{"formula": "In1 Sn3 Ti12", "sg": "Pmmm, no. 47", "case": "V_Sn⁰ center (site 1 of 2), 32 atoms per supercell, pure elements as reference", "xc": "SevenNet-l3i5 (machine-learned potential)", "ΔE_f [eV]": 3.3}
{"formula": "La3 Pt2 Zn4", "sg": "C2/m, no. 12", "case": "O_i⁰ center, 27 atoms per supercell, pure elements as reference", "xc": "vdW-DF-cx", "remark": "doubtful: it includes the strain energy of another functional's geometry", "ΔE_f [eV]": -4.4}
{"formula": "Ge2 Mo2 Ru3 Si3", "sg": "P2/m, no. 10", "case": "V_Si⁰ center (next to 2 Ge, 2 Mo, 6 Ru and 4 Si), 30 atoms per supercell, pure elements as reference", "xc": "LDA", "remark": "doubtful: it includes the strain energy of another functional's geometry", "ΔE_f [eV]": 2.1}
{"formula": "Ca1 Co1 Ge2 Pd1", "sg": "I-4m2, no. 119", "case": "V_Co⁰ center, 25 atoms per supercell, pure elements as reference", "xc": "PBEsol", "ΔE_f [eV]": 0.8}
{"formula": "Mo1 Re1 S8 W2", "sg": "Imm2, no. 44", "case": "Re_W⁰ center, 24 atoms per supercell, pure elements as reference", "xc": "PET-OMat-S (machine-learned potential)", "remark": "doubtful: it includes the strain energy of another functional's geometry", "ΔE_f [eV]": 1.4}
{"formula": "Pu1 Te2", "sg": "P4/nmm, no. 129", "case": "V_Te⁰ center (5-fold site), in the tellurium-rich limit, using a cell of 24 atoms", "xc": "r2SCAN", "ΔE_f [eV]": 2.8}
{"formula": "Al1 As6 In6 Sb1", "sg": "R3m, no. 160", "case": "H_i⁰ center, 42 atoms per supercell, pure elements as reference", "xc": "PBEsol", "remark": "doubtful: it relaxed to a cell whose proportions differ from the given one's by over 8%", "ΔE_f [eV]": 0.8}
{"formula": "BaLaPd2As2", "sg": "P-3m1", "case": "neutral Pd-on-As antisite, 24-atom cell, from the pure elements", "xc": "r2SCAN", "ΔE_f [eV]": 2.3}
{"formula": "Ag6 In1 Sb1", "sg": "P4/mmm, no. 123", "case": "In_i⁰ center, 32 atoms per supercell, pure elements as reference", "xc": "LDA", "remark": "doubtful: it includes the strain energy of another functional's geometry", "ΔE_f [eV]": 0.6}
{"formula": "B4 W1", "sg": "P63/mmc, no. 194", "case": "H_i⁰ center, in the tungsten-rich limit, using a cell of 40 atoms", "xc": "SevenNet-0 (machine-learned potential)", "ΔE_f [eV]": 1.1}
{"formula": "Nb14WFe", "sg": "P4/mmm", "case": "neutral Nb vacancy (site 2 of 5), 32-atom cell, from the pure elements", "xc": "r2SCAN", "ΔE_f [eV]": 2.2}
{"formula": "Ga4 Ir1 La2 Rh3", "sg": "P-4m2, no. 115", "case": "N_i⁰ center, 30 atoms per supercell, pure elements as reference", "xc": "HSE06", "remark": "doubtful: it includes the strain energy of another functional's geometry", "ΔE_f [eV]": 0.4}
{"formula": "MgIrZn2O6", "sg": "R3", "case": "neutral H interstitial, 40-atom cell, from the pure elements", "xc": "HSE06", "remark": "doubtful: it includes the strain energy of another functional's geometry", "ΔE_f [eV]": -2.0}
{"formula": "Cr1 Mg6 Mn1 O8", "sg": "P4/mmm, no. 123", "case": "V_O⁰ center (next to 4 Mg and 2 Mn), 32 atoms per supercell, pure elements as reference", "xc": "LDA", "remark": "doubtful: it includes the strain energy of another functional's geometry", "ΔE_f [eV]": 3.0}
{"formula": "PH4Br", "sg": "P4/nmm", "case": "neutral H interstitial, 48-atom cell, from the pure elements", "xc": "rVV10", "ΔE_f [eV]": 2.4}
{"formula": "In2 Ir1 Rh1", "sg": "P4/mmm, no. 123", "case": "V_Rh⁰ center, 32 atoms per supercell, pure elements as reference", "xc": "PBEsol", "ΔE_f [eV]": 0.5}
{"formula": "Co3 Ga2 Ge1", "sg": "Cmmm, no. 65", "case": "V_Co⁰ center (next to 6 Co, 4 Ga and 4 Ge), 24 atoms per supercell, pure elements as reference", "xc": "MACE-MPA-0 (machine-learned potential)", "ΔE_f [eV]": 0.2}
{"formula": "Pd14 Sc1 Zn1", "sg": "P4/mmm, no. 123", "case": "Zn_Pd⁰ center (site 3 of 5), 32 atoms per supercell, pure elements as reference", "xc": "HSE06", "remark": "doubtful: it includes the strain energy of another functional's geometry", "ΔE_f [eV]": -1.6}
{"formula": "Cs1 O6 Te2", "sg": "Fd-3m, no. 227", "case": "Xe_i⁰ center, 36 atoms per supercell, pure elements as reference", "xc": "PET-OMAD-S (machine-learned potential)", "ΔE_f [eV]": 3.6}
{"formula": "Cl1 I2 Zr1", "sg": "Amm2, no. 38", "case": "V_I⁰ center (site 3 of 3), 32 atoms per supercell, pure elements as reference", "xc": "r²SCAN+D3(BJ)-ATM+SOC", "remark": "doubtful: it includes the strain energy of another functional's geometry", "ΔE_f [eV]": 3.6}
{"formula": "Mo3 S1 Te7 W1", "sg": "Cm, no. 8", "case": "V_Te⁰ center (site 3 of 7), 24 atoms per supercell, pure elements as reference", "xc": "r²SCAN+rVV10", "ΔE_f [eV]": 3.2}
{"formula": "In8 S3 Se2 Te3", "sg": "Cm, no. 8", "case": "V_Se⁰ center (site 1 of 2), 48 atoms per supercell, pure elements as reference", "xc": "r²SCAN+SOC", "remark": "doubtful: it includes the strain energy of another functional's geometry", "ΔE_f [eV]": 1.0}
{"formula": "In2GaAs3", "sg": "P21", "case": "neutral Ga-on-In antisite (site 1 of 2), 24-atom cell, from the pure elements", "xc": "HSE06", "remark": "doubtful: it includes the strain energy of another functional's geometry", "ΔE_f [eV]": -0.1}
{"formula": "Ba1 Bi1 Pt1", "sg": "P-6m2, no. 187", "case": "Pt_Bi⁰ center, 24 atoms per supercell, pure elements as reference", "xc": "r2SCAN", "ΔE_f [eV]": 1.1}
{"formula": "Al3 Co1 Ni2 Ru2", "sg": "R3m, no. 160", "case": "Ni_Co⁰ center, 32 atoms per supercell, pure elements as reference", "xc": "HSE06", "remark": "doubtful: it includes the strain energy of another functional's geometry", "ΔE_f [eV]": 0.0}
{"formula": "Hg1 Mg2 Te4 Zn1", "sg": "Pm, no. 6", "case": "V_Te⁰ center (next to 1 Hg and 3 Mg), 32 atoms per supercell, pure elements as reference", "xc": "r²SCAN-L", "remark": "doubtful: it includes the strain energy of another functional's geometry", "ΔE_f [eV]": 2.0}
{"formula": "NbMoSSe3", "sg": "Pmm2", "case": "neutral Nb vacancy (next to 6 Se), 24-atom cell, from the pure elements", "xc": "r2SCAN", "remark": "doubtful: it includes the strain energy of another functional's geometry", "ΔE_f [eV]": 5.1}
{"formula": "Al2 In1 N3", "sg": "Imm2, no. 44", "case": "V_N⁰ center (next to 2 Al), 54 atoms per supercell, pure elements as reference", "xc": "PBEsol", "ΔE_f [eV]": 3.1}
{"formula": "Bi2 Pb1 Po4", "sg": "R-3m, no. 166", "case": "Pb_Bi⁰ center, 28 atoms per supercell, pure elements as reference", "xc": "OFR2", "remark": "doubtful: it includes the strain energy of another functional's geometry", "ΔE_f [eV]": 0.1}
{"formula": "F3 Y1", "sg": "P-3c1, no. 165", "case": "V_F⁰ center (next to 6 F and 3 Y), in the fluorine-rich limit, using a cell of 24 atoms", "xc": "r2SCAN", "ΔE_f [eV]": 6.6}
{"formula": "SrCa2YPt", "sg": "P4/mmm", "case": "neutral Y vacancy, 30-atom cell, from the pure elements", "xc": "r2SCAN", "ΔE_f [eV]": 1.6}
{"formula": "Mo3 Ta4 W1", "sg": "Pmmm, no. 47", "case": "V_Mo⁰ center (site 1 of 2), 32 atoms per supercell, pure elements as reference", "xc": "r2SCAN", "ΔE_f [eV]": 3.6}